Calculated properties

When the aluminum vanadium oxide AlVO4 (Pnc2, #30) is calculated with DD-RSH-CAM, the computed widest gap near the Fermi level is 4.416 eV and the computed gap between filled and empty levels is 4.416 eV.

We ran HSE06 hybrid DFT on neutral Ca_Mg (site 2 of 3) in calcium magnesium selenide CaMg5Se6 (C2/m, #12) (calculated in a cell of 36 atoms) and found that its computed widest gap near the Fermi level is 3.192 eV and its computed gap between filled and empty levels is 3.192 eV.